Computed values

the thallium lead plutonium oxide Tl$_2$PbPu$_3$O$_{12}$ (space group C2, No. 5) was studied in DFT (r2SCAN), where its nearest neighbours (Pu–O) equals 1.80 Å, its nearest neighbours (Pb–O) equals 2.64 Å and its nearest neighbours (Tl–O) equals 2.66 Å.
Within DFT (r2SCAN), La$_3$Ir$_2$B$_2$N$_3$ (space group I4/mmm, No. 139) is found to have a nearest neighbours (B–N) of 1.49 Å, a nearest neighbours (Ir–B) of 2.22 Å and a nearest neighbours (La–N) of 2.51 Å.
Within DFT (r2SCAN), Sr2AuAl3 (space group Fmmm) is found to have a nearest neighbours (Au–Al) of 2.60 Å, a nearest neighbours (Sr–Au) of 3.39 Å and a nearest neighbours (Sr–Al) of 3.40 Å.
the potassium cerium telluride KCe$_2$Te$_6$ (space group Amm2, No. 38) was studied in r²SCAN+rVV10, where its nearest neighbours (Te–Te) equals 2.92 Å, its nearest neighbours (Ce–Te) equals 3.11 Å and its nearest neighbours (K–Te) equals 3.55 Å.
the gadolinium tantalum oxide Gd$_3$TaO$_7$ (space group Pnma, No. 62) was studied in DFT (r2SCAN), where its nearest neighbours (Ta–O) equals 1.93 Å and its nearest neighbours (Gd–O) equals 2.27 Å.
C$_9$H$_{16}$B$_{10}$N$_2$ (space group P$\bar{1}$, No. 2) was studied in r²SCAN+rVV10, where its nearest neighbours (C–H) equals 1.08 Å, its nearest neighbours (H–B) equals 1.18 Å, its nearest neighbours (C–N) equals 1.31 Å and its nearest neighbours (B–N) equals 1.48 Å.
K$_2$VH$_2$F$_8$ (space group P2$_1$/c, No. 14) was studied in r²SCAN+U, where its nearest neighbours (H–F) equals 0.97 Å, its nearest neighbours (V–F) equals 1.82 Å and its nearest neighbours (K–F) equals 2.67 Å.
the uranium osmium phosphide UOs$_4$P$_{12}$ (space group Im$\bar{3}$, No. 204) was studied in DFT (r2SCAN), where its nearest neighbours (P–P) equals 2.31 Å, its nearest neighbours (Os–P) equals 2.35 Å and its nearest neighbours (U–P) equals 3.09 Å.